r2SCAN+U+rVV10 run on NiMoO₄ (nickel(II) molybdate) [R-3, rhombohedral] finished: crystallographic density D_x = 4.58 g/cm³, energy relative to competing phases = 94 meV atom⁻¹
r2SCAN meta-GGA run on NaBeN [P4/nmm, tetragonal] finished: crystallographic density D_x = 2.69 g/cm³, energy relative to competing phases = 83 meV atom⁻¹, cohesive energy = 3.88 eV per atom
r2SCAN meta-GGA run on full-Heusler Ru₂MnSi finished: crystallographic density D_x = 9.30 g/cm³, energy relative to competing phases = -111 meV atom⁻¹, cohesive energy = 5.69 eV per atom, total density of states (TDOS) at E_F = 0.49 per eV per atom
r2SCAN+U run on NiGe(OH)6 [P21] finished: crystallographic density D_x = 3.85 g/cm³, energy relative to competing phases = -14 meV atom⁻¹
GGA-PBEsol run on Zr₂Ge [I4/mcm, tetragonal] finished: crystallographic density D_x = 7.27 g/cm³, energy relative to competing phases = -22 meV atom⁻¹, total density of states (TDOS) at E_F = 0.49 per eV per atom
r2SCAN meta-GGA run on Li₄Zr₄O₃ [R-3m, rhombohedral] finished: crystallographic density D_x = 5.12 g/cm³, energy relative to competing phases = 73 meV atom⁻¹, cohesive energy = 4.98 eV per atom, total density of states (TDOS) at E_F = 0.28 per eV per atom
r2SCAN meta-GGA run on BaNb₂O₅ [Cmmm, orthorhombic] finished: crystallographic density D_x = 6.51 g/cm³, energy relative to competing phases = 29 meV atom⁻¹, cohesive energy = 6.63 eV per atom, total density of states (TDOS) at E_F = 0.22 per eV per atom
r2SCAN meta-GGA run on KLaMgTeO₆ [R3, rhombohedral] finished: crystallographic density D_x = 5.69 g/cm³, energy relative to competing phases = -4 meV atom⁻¹, cohesive energy = 4.98 eV per atom